Computed values

1. a-Al2O3–HfO2–SrO (24.2 mol% Al2O3, 42.2 mol% HfO2, 33.5 mol% SrO): r²SCAN with HSE06's shift (remark: a learned potential made the glass) calculated optical band gap Eg from the Tauc plot 5.68 eV, optical constant n at 633 nm 1.833
2. a-Sb43Se30Ga17Ge10: r²SCAN with HSE06's shift (remark: a learned potential made the glass; this method failed a lab check: Tauc gap, between like materials) calculated optical band gap Eg from the Tauc plot 0.391 eV
3. amorphous Sn8Se71S21: r²SCAN with HSE06's shift (remark: a learned potential made the glass; this method failed a lab check: Tauc gap, between like materials) calculated optical band gap Eg from the Tauc plot 1.44 eV
4. amorphous As23Si19Ge18Se40: r²SCAN with HSE06's shift (remark: a learned potential made the glass; this method failed a lab check: Tauc gap, between like materials) calculated optical band gap Eg from the Tauc plot 1.32 eV
5. a-Si40Te60: r²SCAN with HSE06's shift (remark: a learned potential made the glass; this method failed a lab check: Tauc gap, between like materials) calculated optical band gap Eg from the Tauc plot 1.20 eV
6. a-HfO2–SiO2–La2O3 (58.4 mol% HfO2, 33.5 mol% SiO2, 8.1 mol% La2O3): r²SCAN with HSE06's shift (remark: a learned potential made the glass) calculated optical band gap Eg from the Tauc plot 5.81 eV, optical constant n at 633 nm 1.904
7. a-B2O3–MgO–SiO2–P2O5 (47.7 mol% B2O3, 34.8 mol% MgO, 13.6 mol% SiO2, 3.8 mol% P2O5): r²SCAN with HSE06's shift (remark: a learned potential made the glass) calculated optical band gap Eg from the Tauc plot 7.17 eV, optical constant n at 633 nm 1.508
8. a-Se51As33Sb16: r²SCAN with HSE06's shift (remark: a learned potential made the glass; this method failed a lab check: Tauc gap, between like materials) calculated optical band gap Eg from the Tauc plot 1.28 eV
9. amorphous Hf74Ta14Mg12 oxide: r²SCAN with HSE06's shift (remark: a learned potential made the glass) calculated optical band gap Eg from the Tauc plot 5.11 eV, optical constant n at 633 nm 2.061
10. a-S49Sb27Ge12Se12: r²SCAN with HSE06's shift (remark: a learned potential made the glass; this method failed a lab check: Tauc gap, between like materials) calculated optical band gap Eg from the Tauc plot 1.92 eV
11. a-SiO2-Al2O3-Y2O3 (molar ratio 90.1:5.5:4.4): r²SCAN with HSE06's shift (remark: a learned potential made the glass) calculated optical band gap Eg from the Tauc plot 6.70 eV, optical constant n at 633 nm 1.514
12. a-Si0.51Al0.49O1.01N0.5: r²SCAN with HSE06's shift (remark: a learned potential made the glass) calculated optical band gap Eg from the Tauc plot 5.39 eV, optical constant n at 633 nm 1.765